{"compound": "amorphous gallium zinc oxide with an atomic Ga:Zn ratio of 5:1", "system": "O atom (bonded to 3 Ga; 3.07 Å from the defect) at an O vacancy holding one H (charge +1; as H on metal; the missing O was bonded to 3 Ga; nearest metals Ga at 1.9 Å, Ga at 2.0 Å, Ga at 2.1 Å, Ga at 3.0 Å and Ga at 3.5 Å)", "method": "r2SCAN meta-GGA", "remark": "not checked against measurements; a learned potential made the glass; without the cell's charged background, about 0.2 eV higher per unit of positive charge; with the core hole its sign may differ", "initial-state O 1s binding-energy shift (relative to its element's mean in the defect-free film) [eV]": 0.14, "initial-state O 1s binding-energy shift (relative to the same atom without the defect) [eV]": 0.21}
{"compound": "β-Si3N4(0001) with 6.0 NH2 and 6.0 NH per nm²", "system": "etch step (*N)2SiF2 + PF3(g) → (*N)SiF3 + *N(PF2) (PF3 breaking the Si-N back bond; once the site has reacted with 1 HF; the site also has a dative bond to *NH2), 1.50 nm² cell", "method": "RPBE//r²SCAN+rVV10", "remark": "not checked against measurements", "adsorption energy before reaction (negative if bound) [eV]": 0.01}
{"compound": "ZrO2:(Ca,Ta) in the polar Pca2₁ phase, on 6.25% and 12.5% of cation sites respectively", "system": "zero external stress, one Zr26Ta4Ca2O64 SQS supercell, one domain, index 1 for the long axis and 3 for the polar axis, pointing along P relative to fluorite", "method": "r²SCAN+rVV10", "remark": "not checked against measurements", "piezoelectric constant d33 [pm/V]": -2.2, "piezoelectric constant d31 [pm/V]": -3.0, "piezoelectric constant d32 [pm/V]": -3.0, "piezoelectric constant d15 [pm/V]": -1.5, "piezoelectric constant d24 [pm/V]": 13.4, "piezoelectric constant d33,f of a clamped film (along c) [pm/V]": -4.07}
{"compound": "transition state for N penetration into the Si-terminated IrSi(011) surface", "system": "axes b < a < c, the most weakly bound atom of an adsorbed layer of 5.1 N atoms/nm² (4 per cell), with the others left on the surface, between its most stable site up to 2.15 Å deep and that 2.15 to 4.3 Å deep", "method": "rev-vdW-DF2", "remark": "the layer reconstructs the surface, and other reconstructions may be lower; a whole plane shifted sideways, so it may depend on the slab's size", "largest displacement of a host atom (in the cell, from all its N atoms together) [Å]": 1.31, "strain energy of the host lattice (in the cell, from all its N atoms together) [eV]": 5.72}
{"compound": "rearranged clean β-Ga2O3(010) + 10.2 adsorbed HCl per nm²", "system": "1.37 nm² slab cell", "method": "r²SCAN+rVV10", "remark": "a rebuilt layer, which a real surface needn't reach", "number of broken back bonds in the cell": 14}
{"compound": "a free-standing (-111) film of 6 cation layers cut from monoclinic (P21/c) ZrO2", "system": "bare, doped with 1 Ce for Zr per 44 Å² cell, dopants in the middle layers", "method": "r²SCAN on r²SCAN+rVV10 geometries", "remark": "not checked against measurements", "solution energy (taking up fluorite CeO2 and giving off monoclinic ZrO2) [eV per Ce]": 0.843, "magnitude of the change on doping in the vacuum-level step [eV]": 0.06}
{"compound": "(01-12)-oriented InF3 surface", "system": "ligand transfer F* + SiCl3(CH3) → Cl* + SiFCl2(CH3), which hands Cl to a top In atom (originally bonded to 6 F), 1.17 nm² slab cell", "method": "ωB97M-V//r²SCAN+rVV10", "remark": "r2SCAN+rVV10 missed its lab check on barriers", "activation barrier (from the adsorbed state) [eV]": 0.34, "transition-state energy (relative to the separated reactants) [eV]": -0.21, "reverse barrier (from the adsorbed products) [eV]": 0.96}
{"compound": "RuO2", "space_group": "P42/mnm", "system": "helium hopping between interstitial positions, direction of minimum diffusivity, lying in the (001) plane", "method": "RPBE + harmonic transition-state theory on rescaled r²SCAN geometries and vibrations", "remark": "not checked against measurements; run without spin, though r2SCAN would give the crystal moments; rough, as the barrier is comparable to kT", "log10 of the diffusivity in m²/s (100 °C)": -26.1, "log10 of the diffusivity in m²/s (400 °C)": -17.4, "log10 of the diffusivity in m²/s (800 °C)": -13.4, "activation energy of diffusion (Arrhenius slope at 400 °C) [eV]": 1.44, "log10 of the diffusion prefactor D0 in m²/s (400 °C)": -6.7}
{"compound": "otherwise passivated Si(110):H surface", "system": "reaction CH3* + H* → CH4(g) (recombinative desorption) at two top atoms that face each other across a trough (Si-CH3 and Ge-H), A_cell = 1.25 nm²", "method": "r²SCAN+rVV10", "zero-point correction to the activation barrier (from the start of the path) [eV]": -0.07, "zero-point correction to the reaction energy (to the separated products) [eV]": 0.01}
{"compound": "bare bixbyite-type In2O3(111)", "system": "ligand transfer O* + NbF5 → O-NbF4* + F*, which hands F to a top In atom (originally bonded to 5 O), 1.78 nm² slab cell", "method": "r²SCAN+rVV10", "remark": "not checked against measurements; a halogen has also taken the site of a surface O", "reaction energy (from the separated reactants to the product, at the best site found) [eV]": -2.17}
{"compound": "TaB2", "space_group": "P6/mmm", "system": "ruthenium on the tantalum site", "method": "PBEsol on r²SCAN geometries", "remark": "not checked against measurements", "solution energy (against bulk Ru and bulk Ta) [eV]": 2.06}
{"compound": "InGaAs2", "system": "recoil event initiated on the gallium sublattice, CuAu-ordered zinc blende, PKA bonded to 4 As, 144-atom supercell, 0 K, recoil ≈3° off [100], 51° from the nearest bond direction, impact parameter 1.9 Å to the As atom 4.5 Å ahead, single trajectory at E_PKA = 17.2 eV", "method": "r²SCAN molecular dynamics", "closest Ga-In approach in the cell [Å]": 2.84, "closest In-In approach in the cell [Å]": 3.39}